DFT results

* amorphous HfO2 with 6.7 F per nm², reaction [C6H6N]H* + Ru(EtCp)2 → [C6H6N]Ru(EtCp)* + EtCpH (Ru(EtCp)2 = bis(ethylcyclopentadienyl)ruthenium) at a full inhibitor layer of aniline (bound by aniline → aniline*; 3.3 per nm²), 1.19 nm² cell: HSE06-D3(BJ)//r²SCAN+rVV10 (remark: not checked against measurements; a higher saddle may lie on the way; a spectator ligand has slipped on or left its metal; one patch of a glass that a learned potential made; the slab has a lower form) apparent activation energy relative to the separated reactants 3.90 eV, activation barrier from the adsorbed state 4.80 eV
* a-SiO₂ with a surface OH coverage of 4.1 per nm², reaction O-[C3H9Si]* + Cu(hfac)2 → O-Cu(hfac)* + [C3H9Si]hfac (Cu(hfac)2 = bis(hexafluoroacetylacetonato)copper) at a full inhibitor layer of (dimethylamino)trimethylsilane (bound by SiMe3(NMe2) + H* → SiC3H9* + C2H7N; 2.8 per nm²), cell footprint 1.45 nm²: optB88-vdW//r²SCAN+rVV10 (remark: not checked against measurements; crowded by its periodic images; one patch of a glass that a learned potential made; the slab has a lower form) activation barrier from the adsorbed state 2.54 eV
* bare (100) face of TiN, Mo(CO)6 adsorbed on a full inhibitor layer of thiophene (bound by thiophene → C4H3S* + ½ H2; 3.9 per nm²), cell footprint 1.78 nm²: transition-state theory on optB88-vdW//r²SCAN+rVV10 (remark: not checked against measurements; its electronic state is in doubt; with estimated vibrations) Arrhenius parameter E_a of molecular desorption at 250 °C 0.56 eV, log10[k_des,mol (s⁻¹)] at 150 °C 9.7, log10[k_des,mol (s⁻¹)] at 250 °C 11.0, log10[k_des,mol (s⁻¹)] at 350 °C 11.9
* clean (110) facet of W, HfI4 adsorbed on a full inhibitor layer of butanethiol (bound by BuSH → C4H9S* + ½ H2; 6.1 per nm²), cell footprint 1.48 nm²: rev-vdW-DF2//r²SCAN+rVV10 (remark: not checked against measurements) molecular adsorption energy, E(surface + molecule) − E(surface) − E(molecule) -0.40 eV